First-principles data

crystal	symmetry	method	nearest-neighbour bond length d(Se–O) [Å]	nearest-neighbour bond length d(Sr–O) [Å]	nearest-neighbour bond length d(Ba–O) [Å]
BaSr(SeO3)2	R-3	r²SCAN	1.70	2.53	2.80